Relaxed structures from a DFT study of Si on Al's site next to Ti on Al's site in AlN (P63mc)

They can include metastable forms, forms that only their symmetry keeps from distorting, and reference structures, such as a clean host or a free molecule. Many lattices were held, and may come from another functional. Learned potentials proposed many of the starting structures, and made any amorphous part.

A supercell with the defect (34 Al, 36 N, 1 Si and 1 Ti atoms, charge +1, net moment 1 μB), relaxed in r2SCAN:
72
Lattice="-7.7678 -2.6908 -4.9789 7.7678 2.6908 -4.9789 4.6607 -8.0725 4.9789" pbc="T T T"
N -1.567 -0.898 -8.071
N 1.563 -0.901 -7.994
Al -0.03 -1.814 -7.5
N -1.538 -4.501 -5.567
N 3.214 -1.982 -5.572
N -0.087 -1.857 -5.614
N -3.127 -1.8 -5.572
N 4.64 0.869 -5.568
N 4.585 -4.468 -5.534
N 1.661 -4.433 -5.535
Ti 1.539 -0.861 -5.11
Al 1.577 -6.283 -4.968
Al 4.642 -6.306 -4.971
Al -3.1 -3.591 -4.986
Al -0.007 -3.599 -4.965
Si 3.138 -3.616 -4.965
Al -1.583 -0.907 -4.973
Al 4.699 -0.921 -4.968
Al 6.204 1.779 -4.985
N 3.112 -3.592 -3.184
N -4.657 -6.29 -3.102
N -1.562 -6.284 -3.069
N 1.556 -6.277 -3.079
N 4.647 -6.279 -3.084
N 7.776 -6.268 -3.082
N -3.102 -3.593 -3.082
N 0.009 -3.586 -3.079
N 6.212 -3.594 -3.083
N -1.557 -0.904 -3.075
N 4.671 -0.905 -3.078
N 7.781 -0.919 -3.083
N 1.557 -0.884 -3.044
Al -3.118 -7.173 -2.5
Al -0.002 -7.175 -2.487
Al 3.103 -7.186 -2.483
Al 6.218 -7.142 -2.509
Al -4.63 -4.516 -2.511
Al -1.548 -4.486 -2.491
Al 1.546 -4.493 -2.499
Al 4.674 -4.494 -2.497
Al 7.774 -4.478 -2.49
Al -3.113 -1.801 -2.492
Al 0.003 -1.784 -2.484
Al 3.106 -1.772 -2.502
Al 6.223 -1.803 -2.485
Al 9.34 -1.791 -2.506
Al 4.654 0.895 -2.49
N -1.564 -9.858 -0.57
N -0.014 -7.174 -0.589
N 3.104 -7.182 -0.583
N 6.212 -7.043 -0.609
N -1.531 -4.492 -0.594
N 1.569 -4.484 -0.611
N 4.647 -4.462 -0.609
N 10.869 -4.497 -0.596
N 7.788 -4.446 -0.589
N 0.004 -1.796 -0.571
N 3.106 -1.797 -0.596
Al -0.003 -8.966 0.002
Al -1.549 -6.271 0.007
Al 1.549 -6.278 -0.003
Al 4.631 -6.242 0.009
Al 7.789 -6.237 0.01
Al 0.017 -3.595 -0.007
Al 3.105 -3.582 -0.008
Al 6.211 -3.592 0.003
Al 1.556 -0.896 0.011
N 1.556 -6.27 1.903
N 4.656 -6.269 1.911
N 7.767 -6.272 1.903
Al 3.105 -7.183 2.485
Al 6.212 -7.168 2.5

A supercell with the defect (34 Al, 36 N, 1 Si and 1 Ti atoms, charge +1, net moment 1 μB), relaxed in HSE06:
72
Lattice="-7.7678 -2.6908 -4.9789 7.7678 2.6908 -4.9789 4.6607 -8.0725 4.9789" pbc="T T T"
N -1.566 -0.898 -8.07
N 1.564 -0.901 -7.994
Al -0.03 -1.814 -7.499
N -1.538 -4.501 -5.567
N 3.21 -1.981 -5.571
N -0.086 -1.855 -5.612
N -3.128 -1.8 -5.572
N 4.64 0.868 -5.568
N 4.583 -4.466 -5.533
N 1.662 -4.432 -5.534
Ti 1.54 -0.865 -5.101
Al 1.577 -6.282 -4.968
Al 4.641 -6.305 -4.971
Al -3.1 -3.591 -4.987
Al -0.008 -3.597 -4.966
Si 3.138 -3.615 -4.967
Al -1.584 -0.908 -4.974
Al 4.699 -0.922 -4.969
Al 6.204 1.78 -4.985
N 3.112 -3.591 -3.188
N -4.657 -6.291 -3.102
N -1.562 -6.285 -3.069
N 1.556 -6.277 -3.079
N 4.647 -6.279 -3.084
N 7.776 -6.268 -3.081
N -3.101 -3.594 -3.082
N 0.008 -3.586 -3.079
N 6.212 -3.593 -3.083
N -1.557 -0.904 -3.075
N 4.67 -0.906 -3.079
N 7.781 -0.919 -3.082
N 1.557 -0.885 -3.043
Al -3.117 -7.174 -2.5
Al -0.002 -7.175 -2.487
Al 3.103 -7.186 -2.483
Al 6.218 -7.141 -2.508
Al -4.629 -4.518 -2.513
Al -1.547 -4.486 -2.492
Al 1.546 -4.493 -2.501
Al 4.674 -4.494 -2.499
Al 7.774 -4.478 -2.491
Al -3.112 -1.801 -2.492
Al 0.003 -1.784 -2.482
Al 3.106 -1.773 -2.501
Al 6.223 -1.803 -2.486
Al 9.34 -1.791 -2.506
Al 4.654 0.895 -2.49
N -1.565 -9.858 -0.57
N -0.015 -7.174 -0.589
N 3.104 -7.182 -0.583
N 6.213 -7.047 -0.607
N -1.531 -4.492 -0.595
N 1.569 -4.484 -0.613
N 4.647 -4.462 -0.61
N 10.868 -4.497 -0.596
N 7.788 -4.445 -0.589
N 0.004 -1.796 -0.57
N 3.106 -1.798 -0.596
Al -0.003 -8.966 0.001
Al -1.549 -6.27 0.006
Al 1.549 -6.278 -0.004
Al 4.633 -6.242 0.008
Al 7.788 -6.236 0.009
Al 0.017 -3.595 -0.007
Al 3.105 -3.583 -0.008
Al 6.211 -3.592 0.002
Al 1.556 -0.895 0.012
N 1.556 -6.269 1.903
N 4.656 -6.269 1.912
N 7.767 -6.272 1.904
Al 3.104 -7.182 2.483
Al 6.213 -7.168 2.5

A supercell with the defect (34 Al, 36 N, 1 Si and 1 Ti atoms, charge +1, net moment 1 μB), relaxed in PBEsol:
72
Lattice="-7.7678 -2.6908 -4.9789 7.7678 2.6908 -4.9789 4.6607 -8.0725 4.9789" pbc="T T T"
N -1.566 -0.898 -8.071
N 1.562 -0.902 -7.998
Al -0.029 -1.813 -7.504
N -1.535 -4.499 -5.565
N 3.204 -1.975 -5.562
N -3.123 -1.799 -5.571
N -0.074 -1.849 -5.611
N 4.64 0.868 -5.567
N 4.585 -4.469 -5.533
N 1.66 -4.434 -5.534
Ti 1.538 -0.858 -5.121
Al 1.576 -6.282 -4.968
Al 4.644 -6.306 -4.973
Al -3.099 -3.591 -4.988
Al -0.001 -3.598 -4.964
Si 3.137 -3.616 -4.961
Al -1.579 -0.905 -4.971
Al 4.695 -0.921 -4.967
Al 6.205 1.779 -4.988
N 3.112 -3.593 -3.179
N -4.657 -6.287 -3.098
N -1.562 -6.284 -3.068
N 1.555 -6.277 -3.077
N 4.647 -6.28 -3.084
N 7.775 -6.268 -3.082
N -3.103 -3.593 -3.082
N 0.009 -3.585 -3.077
N 6.211 -3.594 -3.082
N -1.559 -0.904 -3.074
N 1.558 -0.885 -3.072
N 4.671 -0.905 -3.077
N 7.78 -0.919 -3.082
Al -3.118 -7.172 -2.497
Al -0.002 -7.174 -2.486
Al 3.103 -7.186 -2.484
Al 6.218 -7.145 -2.511
Al -4.632 -4.512 -2.505
Al -1.548 -4.485 -2.492
Al 1.547 -4.493 -2.497
Al 4.673 -4.495 -2.495
Al 7.772 -4.479 -2.491
Al -3.114 -1.802 -2.492
Al 0.005 -1.781 -2.49
Al 3.104 -1.773 -2.509
Al 6.222 -1.803 -2.485
Al 9.34 -1.791 -2.504
Al 4.654 0.894 -2.49
N -1.563 -9.861 -0.574
N -0.016 -7.173 -0.588
N 3.101 -7.182 -0.583
N 6.211 -7.054 -0.606
N -1.533 -4.491 -0.594
N 1.57 -4.485 -0.608
N 4.647 -4.465 -0.606
N 10.868 -4.498 -0.595
N 7.786 -4.447 -0.588
N 0.007 -1.795 -0.575
N 3.106 -1.796 -0.6
Al -0.002 -8.967 -0.001
Al -1.552 -6.27 0.007
Al 1.547 -6.278 -0.002
Al 4.628 -6.246 0.013
Al 7.791 -6.238 0.011
Al 0.017 -3.595 -0.008
Al 3.105 -3.581 -0.005
Al 6.211 -3.593 0.004
Al 1.558 -0.896 0.012
N 1.556 -6.27 1.905
N 4.655 -6.268 1.914
N 7.767 -6.272 1.905
Al 3.104 -7.183 2.485
Al 6.211 -7.171 2.493

A supercell with the defect (34 Al, 36 N, 1 Si and 1 Ti atoms, charge +1, net moment 1 μB), relaxed in RPBE:
72
Lattice="-7.7678 -2.6908 -4.9789 7.7678 2.6908 -4.9789 4.6607 -8.0725 4.9789" pbc="T T T"
N -1.568 -0.898 -8.072
N 1.562 -0.901 -7.997
Al -0.03 -1.814 -7.505
N -1.537 -4.5 -5.565
N 3.211 -1.979 -5.567
N -0.082 -1.854 -5.614
N -3.126 -1.8 -5.572
N 4.639 0.868 -5.567
N 4.587 -4.471 -5.534
N 1.659 -4.434 -5.535
Ti 1.541 -0.858 -5.115
Al 1.576 -6.282 -4.968
Al 4.642 -6.307 -4.972
Al -3.099 -3.591 -4.988
Al -0.004 -3.599 -4.965
Si 3.138 -3.617 -4.963
Al -1.581 -0.907 -4.972
Al 4.698 -0.921 -4.968
Al 6.204 1.779 -4.988
N 3.112 -3.592 -3.179
N -4.658 -6.288 -3.099
N -1.562 -6.284 -3.068
N 1.556 -6.277 -3.077
N 4.646 -6.28 -3.084
N 7.776 -6.268 -3.082
N -3.101 -3.593 -3.082
N 0.009 -3.585 -3.078
N 6.211 -3.594 -3.082
N -1.558 -0.905 -3.074
N 1.558 -0.884 -3.056
N 4.671 -0.905 -3.077
N 7.781 -0.92 -3.082
Al -3.118 -7.173 -2.498
Al -0.002 -7.174 -2.487
Al 3.102 -7.187 -2.483
Al 6.218 -7.143 -2.511
Al -4.631 -4.513 -2.509
Al -1.547 -4.485 -2.492
Al 1.547 -4.493 -2.498
Al 4.673 -4.495 -2.496
Al 7.773 -4.478 -2.491
Al -3.114 -1.802 -2.492
Al 0.004 -1.782 -2.487
Al 3.106 -1.773 -2.505
Al 6.223 -1.804 -2.485
Al 9.34 -1.791 -2.505
Al 4.654 0.895 -2.49
N -1.563 -9.86 -0.572
N -0.015 -7.174 -0.588
N 3.102 -7.183 -0.582
N 6.211 -7.044 -0.607
N -1.531 -4.492 -0.595
N 1.57 -4.485 -0.61
N 4.646 -4.463 -0.607
N 10.868 -4.498 -0.596
N 7.787 -4.445 -0.589
N 0.006 -1.796 -0.572
N 3.106 -1.797 -0.597
Al -0.002 -8.966 0
Al -1.551 -6.271 0.006
Al 1.548 -6.278 -0.003
Al 4.627 -6.243 0.012
Al 7.791 -6.236 0.01
Al 0.018 -3.595 -0.008
Al 3.104 -3.581 -0.006
Al 6.21 -3.593 0.004
Al 1.557 -0.896 0.012
N 1.556 -6.27 1.904
N 4.655 -6.268 1.914
N 7.766 -6.272 1.904
Al 3.104 -7.183 2.484
Al 6.212 -7.169 2.497
